Simulation summary

scandium-doped wurtzite GaN (4.17% of cation sites), stress-free, one quasi-random Ga46Sc2N48 cell by r²SCAN+rVV10 -> volume per cation 22.85 Å3, lattice constant ratio (c/a) 1.625, mean internal coordinate u 0.3774
Pca21-phase Hf0.5Zr0.5O2 doped with 6.25% Y and 3.12% Ge (cation-site basis) and containing 1.56% compensating O vacancies (O-site basis), stress-free, one quasi-random Zr15Hf14Y2GeO63 cell, uniform polarization reversal with oxygen crossing the cation planes, through Pbcm by r²SCAN+rVV10 -> transition-state cell volume normalised by the number of cation sites 33.00 Å3, calculated bandgap energy (at the transition state) 3.91 eV
layered hexagonal Al0.75Sc0.25N doped with 8.33 cat% B, held flat, stress-free, one quasi-random Al32Sc12B4N48 cell by r²SCAN+rVV10 -> volume per cation 21.08 Å3, lattice constant ratio (c/a) 1.297
antipolar orthorhombic (Pbca) Hf0.5Zr0.5O2 with La on 6.25% of the cation sites and compensating vacancies on 1.56% of the O sites, clamped to the polar phase's (111) plane at +2% biaxial strain, in its own lowest orientation, one quasi-random Hf15Zr15La2O63 cell by r²SCAN+rVV10 -> volume per cation 34.67 Å3, in-plane film stress, averaged over the two in-plane directions (tensile > 0) 6.6 GPa
rock salt GaN with Ca on 25% of the cation sites and Ti on 25% of the cation sites, stress-free, one quasi-random Ga24Ca12Ti12N48 cell by r²SCAN+rVV10 -> volume per cation 22.08 Å3
lanthanum-doped wurtzite Al0.67Sc0.33N (16.7% of cation sites), (0001) film at +3% biaxial strain, one quasi-random Al24Sc16La8N48 cell by r²SCAN+rVV10 -> volume per cation 26.68 Å3, lattice constant ratio (c/a) 1.414, mean internal coordinate u 0.4163, in-plane film stress, averaged over the two in-plane directions (tensile > 0) 5.6 GPa
wurtzite AlN with Lu on 16.7% of the cation sites, stress-free, one quasi-random Al40Lu8N48 cell by r²SCAN+rVV10 -> volume per cation 22.48 Å3, lattice constant ratio (c/a) 1.574, mean internal coordinate u 0.3865
layered hexagonal AlN doped with 16.7 cat% Nd, held flat, stress-free, one quasi-random Al40Nd8N48 cell by r²SCAN+rVV10 -> volume per cation 22.75 Å3, lattice constant ratio (c/a) 1.308
Ce-doped tetragonal ZrO2 (P42/nmc) with 18.8% of the cation sites substituted, stress-free, one quasi-random Zr26Ce6O64 cell by r²SCAN+rVV10 -> volume per cation 34.79 Å3
polar orthorhombic (Pca21) ZrO2 with uncompensated vacancies on 4.69% of the O sites, stress-free, Zr32O61 cell, uniform polarization reversal through the tetragonal structure by r²SCAN+rVV10 -> transition-state cell volume normalised by the number of cation sites 33.85 Å3, calculated bandgap energy (at the transition state) 1.34 eV
Pca2₁ Hf0.5Zr0.5O2, (111) film at -3% biaxial strain, one quasi-random Hf16Zr16O64 cell, uniform polarization reversal through the tetragonal structure by r²SCAN+rVV10 (remark: the tetragonal structure is distorted) -> transition-state cell volume normalised by the number of cation sites 33.08 Å3, calculated bandgap energy (at the transition state) 4.77 eV
vacancy-compensated Be-doped Pca2₁ Hf0.5Zr0.5O2, Be on 6.25% of cation sites and vacancies on 3.12% of O sites, stress-free, one quasi-random Hf15Zr15Be2O62 cell by r²SCAN+rVV10 -> volume per cation 33.52 Å3, mean displacement of the anions along the polar axis from the cubic fluorite positions 0.196 Å
gadolinium-doped wurtzite Al0.83Sc0.17N (12.5% of cation sites), stress-free, one quasi-random Al34Sc8Gd6N48 cell, uniform polarization reversal through the layered hexagonal structure by r²SCAN+rVV10 (remark: 4f levels left out) -> transition-state cell volume normalised by the number of cation sites 22.65 Å3, axial ratio c/a of the saddle-point configuration 1.273, calculated bandgap energy (at the transition state) 1.93 eV
antipolar orthorhombic Pbca Hf0.5Zr0.5O2 with a titanium cation fraction of 6.25%, clamped to the polar phase's (111) plane at -2% biaxial strain, in its own lowest orientation, one quasi-random Hf15Zr15Ti2O64 cell by r²SCAN+rVV10 -> volume per cation 32.28 Å3, in-plane film stress, averaged over the two in-plane directions (tensile > 0) -7.5 GPa
vacancy-compensated Ca-doped Pca2₁ Hf0.5Zr0.5O2, Ca on 3.12% of cation sites and vacancies on 1.56% of O sites, (001) film at +2% biaxial strain, one quasi-random Zr16Hf15CaO63 cell by r²SCAN+rVV10 -> volume per cation 34.63 Å3, mean displacement of the anions along the polar axis from the cubic fluorite positions 0.254 Å, in-plane film stress, averaged over the two in-plane directions (tensile > 0) 8.1 GPa
indium-doped wurtzite GaN (8.33% of cation sites), (0001) film at -1% biaxial strain, one quasi-random Ga44In4N48 cell by r²SCAN+rVV10 -> volume per cation 22.89 Å3, lattice constant ratio (c/a) 1.652, mean internal coordinate u 0.3743, in-plane film stress, averaged over the two in-plane directions (tensile > 0) -4.5 GPa
(Zn, Si) co-doped layered hexagonal AlN with 25% Zn and 25% Si on the cation sites, layers held flat, stress-free, one quasi-random Al24Zn12Si12N48 cell by r²SCAN+rVV10 -> volume per cation 19.73 Å3, lattice constant ratio (c/a) 1.306
wurtzite GaN with Y on 41.7% of the cation sites, stress-free, one quasi-random Ga28Y20N48 cell by r²SCAN+rVV10 -> volume per cation 27.57 Å3, lattice constant ratio (c/a) 1.538, mean internal coordinate u 0.3935
vacancy-compensated Er-doped Pca2₁ Hf0.5Zr0.5O2, Er on 18.8% of cation sites and vacancies on 4.69% of O sites, stress-free, one quasi-random Hf13Zr13Er6O61 cell by r²SCAN+rVV10 (remark: the polar phase is strongly distorted; a more distorted form of the stress-free polar phase is lower) -> volume per cation 34.30 Å3, mean displacement of the anions along the polar axis from the cubic fluorite positions 0.204 Å
Al-Ta co-doped Pbcn Hf0.5Zr0.5O2 (12.5 cat.% Al, 12.5 cat.% Ta), stress-free, one quasi-random Hf12Zr12Al4Ta4O64 cell by r²SCAN+rVV10 -> volume per cation 35.01 Å3
wurtzite Al0.67Sc0.33N with Y on 8.33% of the cation sites, (0001) film at -1% biaxial strain, one quasi-random Al28Sc16Y4N48 cell by r²SCAN+rVV10 -> volume per cation 23.90 Å3, lattice constant ratio (c/a) 1.545, mean internal coordinate u 0.3939, in-plane film stress, averaged over the two in-plane directions (tensile > 0) -2.6 GPa
Sc-substituted wurtzite AlN (16.7% of all cation sites) with neighboring c-plane cation layers filled one by one, stress-free, Al40Sc8N48 cell, lowest unconstrained path found for polarization reversal in 48 formula units by r²SCAN+rVV10 -> transition-state cell volume normalised by the number of cation sites 22.40 Å3, axial ratio c/a of the saddle-point configuration 1.620, calculated bandgap energy (at the transition state) 3.71 eV
HfO2 in the antipolar Pbca structure, dual-substituted on the cation sublattice with 12.5% In and 12.5% Nb, stress-free, one quasi-random Hf24In4Nb4O64 cell by r²SCAN+rVV10 -> volume per cation 32.80 Å3
wurtzite AlN with 16.7% Ca and 16.7% Ti on the cation sublattice, stress-free, one quasi-random Al32Ca8Ti8N48 cell, uniform polarization reversal through the layered hexagonal structure by r²SCAN+rVV10 -> transition-state cell volume normalised by the number of cation sites 22.03 Å3, axial ratio c/a of the saddle-point configuration 1.269, calculated bandgap energy (at the transition state) 0.75 eV
P42/nmc tetragonal HfO2, Er on 12.5% of cation sites, compensating O vacancies on 3.12% of O sites, stress-free, one quasi-random Hf28Er4O62 cell by r²SCAN+rVV10 (remark: the tetragonal cell is distorted, and is tetragonal only on average) -> volume per cation 33.31 Å3
antipolar orthorhombic (Pbca) HfO2 with Zr on 75% of the cation sites, with the dopants filling adjacent cation planes in turn, normal to the polar phase's c axis, stress-free, Zr24Hf8O64 cell by r²SCAN+rVV10 -> volume per cation 33.45 Å3
vacancy-compensated Ba-doped Pca2₁ HfO2, Ba on 3.12% of cation sites and vacancies on 1.56% of O sites, (111) film at +2% biaxial strain, one quasi-random Hf31BaO63 cell, lowest unconstrained path found for polarization reversal in 32 formula units by r²SCAN+rVV10 -> transition-state cell volume normalised by the number of cation sites 33.98 Å3, calculated bandgap energy (at the transition state) 4.67 eV
tetragonal (P42/nmc) Hf0.5Zr0.5O2 with Ga on 12.5% of the cation sites and compensating vacancies on 3.12% of the O sites, clamped to the polar phase's (001) plane at 0% biaxial strain, in its own lowest orientation, one quasi-random Hf14Zr14Ga4O62 cell by r²SCAN+rVV10 (remark: the tetragonal cell is distorted, and is tetragonal only on average) -> volume per cation 33.26 Å3, in-plane film stress, averaged over the two in-plane directions (tensile > 0) 1.9 GPa
zinc blende GaN doped with 16.7% Yb on the cation sites, stress-free, one quasi-random Ga40Yb8N48 cell by r²SCAN+rVV10 -> volume per cation 24.28 Å3
tetragonal (P42/nmc) HfO2 with uncompensated vacancies on 3.12% of the O sites, stress-free, Hf32O62 cell by r²SCAN+rVV10 -> volume per cation 32.81 Å3
tetragonal polymorph of ZrO2 (P42/nmc) with 3.12% of its cation sites taken by Gd and 3.12% by Nb, stress-free, one quasi-random Zr30GdNbO64 cell by r²SCAN+rVV10 -> volume per cation 33.75 Å3
lanthanum-doped wurtzite AlN (16.7% of cation sites), (0001) film at +3% biaxial strain, one quasi-random Al40La8N48 cell, lowest unconstrained path found for polarization reversal in 48 formula units by r²SCAN+rVV10 -> transition-state cell volume normalised by the number of cation sites 24.87 Å3, axial ratio c/a of the saddle-point configuration 1.538, calculated bandgap energy (at the transition state) 2.41 eV